First-principles data

Compound & System & Method & Remark & Result \\
\hline
HfO$_{2}$ (amorphous, surface OH: 6.7 nm⁻²) & band of the bend of OH bonded to two Hf (the highest in wavenumber of 5 such; one mode per cell), supercell cross-section 1.2 nm² & r2SCAN+rVV10 & such values missed their lab check in r2SCAN+rVV10; one small patch, and a learned potential made the glass & harmonic wavenumber 1318 cm-1; harmonic wavenumber with D in place of H 955 cm-1 \\
second transition state in the aqueous cleavage of the Hf-O bond of HfF3-OSi(OH)3 (a cluster model of a silicate of Hf) by HCl & 3 further explicit waters, etchant at 1 mol/L, its parts already together, a path on which the metal first binds the new group; at this point: Hf-O breaks & B3LYP-D4/C-PCM & - & Hf-O distance (bond to the leaving group) 2.892 Å; magnitude of the imaginary frequency 90 cm-1 \\